Cu2ZnSiTeSe3 (space group Cm) was studied in r²SCAN, where its polaron-renormalized hole effective mass equals 0.46 m₀.

tetragonal ZnAuYCa (space group P4mm) was studied in r²SCAN, where its V_zz at the Au nucleus equals -10.3 ×10²¹ V/m², its EFG asymmetry parameter η at the Au site equals 0.00, its Au quadrupolar coupling constant C_Q (absolute value) equals 136 MHz and its position of the highest-frequency peak in the gold NQR spectrum equals 67.8 MHz.

monoclinic Pt2RhB (space group Cm) was studied in r²SCAN, where its EFG asymmetry parameter η at the Rh site equals 0.14.

Within r²SCAN, tetragonal Cr3V (space group P4/mmm) (remark: may be wrong, to judge by measurements) is found to have a Curie temperature T_C of 2580 K, a mean-field critical temperature of 3630 K, a Weiss temperature θ_W of -6220 K, a magnon bandwidth of 858 meV, a spin-wave stiffness constant D of 11600 meV Å² and an A_exch of 48 pJ/m.